First-principles data

compound  symmetry  case  method  remark  result
MgCd$_{2}$O$_{3}$  P3m1  (11-20)-oriented surface, 5.2 Å thick  DFT-HSE06  -  ionization energy 6.37 eV
TiMoN  I-4m2  -  MACE-MPA-0 (machine-learned potential)  -  bulk modulus B 201 GPa
V$_{2}$SeS  Pmmn  -  SevenNet-0 (machine-learned potential)  -  bulk modulus B 96 GPa
NiCuZn2  Pmmm  (110) surface, 10.4 Å film  DFT-r2SCAN  doubtful: it includes the strain energy of another functional's geometry  surface energy 1.41 J/m²
Pt$_{2}$GeSi  Pmn2$_{1}$  (100)-oriented surface, 7.3 Å thick  DFT (LDA)  doubtful: it includes the strain energy of another functional's geometry  surface energy 1.63 J/m²
RhIrO$_{4}$  Cmmm  neutral point defect $\mathrm{V_{O}}$ (next to 2 Ir and 1 Rh), supercell of 24 atoms  DFT-PBEsol  -  N(E) within ~0.4 eV of E$_{F}$ 0.474 states/eV per atom
Cd3STe2  I-4m2  (100) surface, 9.1 Å film  DFT-PBE  -  surface energy 0.20 J/m²
D019 Mg$_{3}$Sn  -  (0001)-oriented surface, 5.2 Å thick  MACE-MPA-0 (machine-learned potential)  -  surface energy 0.49 J/m²